Calculated properties

When BAl2N3 [Cc] is calculated with r2SCAN, the d$_{min}$(N–first shell) is 1.595 Å and the maximum first-shell bond length around nitrogen is 1.909 Å.